Computed values

LaMnFeP2 (I-4m2) was studied in r2SCAN, where its mean Bader basin volume (La) equals 21.6 Å³, its mean Bader basin volume (Mn) equals 11.3 Å³, its mean Bader basin volume (Fe) equals 12.0 Å³ and its mean Bader basin volume (P) equals 21.1 Å³.

Within r2SCAN, SmMnB4 (Pbam) is found to have a mean Bader basin volume (Sm) of 14.8 Å³, a mean Bader basin volume (Mn) of 9.9 Å³ and a mean Bader basin volume (B) of 9.1 Å³.

Within r2SCAN, Ca2Rh5Ga2Sn (P4/mbm) is found to have a mean Bader basin volume (Ca) of 12.6 Å³, a mean Bader basin volume (Rh) of 20.6 Å³, a mean Bader basin volume (Ga) of 12.5 Å³ and a mean Bader basin volume (Sn) of 17.2 Å³.

Within r2SCAN, Cs2CuF8 (C2/m) is found to have a mean Bader basin volume (Cs) of 37.2 Å³, a mean Bader basin volume (Cu) of 6.3 Å³ and a mean Bader basin volume (F) of 15.1 Å³.

ScHf2Co2 (P4/mbm) was studied in r2SCAN, where its mean Bader basin volume (Sc) equals 13.0 Å³, its mean Bader basin volume (Hf) equals 16.3 Å³ and its mean Bader basin volume (Co) equals 20.4 Å³.

CaRh2Ge2 (I4/mmm) was studied in r2SCAN, where its mean Bader basin volume (Ca) equals 13.5 Å³, its mean Bader basin volume (Rh) equals 19.6 Å³ and its mean Bader basin volume (Ge) equals 18.3 Å³.

Within r2SCAN+rVV10, CH5NTeZn (Pbca) is found to have a mean Bader basin volume (N) of 13.2 Å³, a mean Bader basin volume (H) of 5.6 Å³, a mean Bader basin volume (Zn) of 15.7 Å³, a mean Bader basin volume (C) of 9.1 Å³ and a mean Bader basin volume (Te) of 43.3 Å³.

Within r2SCAN, Mg2AgIn (Pmm2) is found to have a mean Bader basin volume (Mg) of 7.1 Å³, a mean Bader basin volume (Ag) of 31.6 Å³ and a mean Bader basin volume (In) of 34.9 Å³.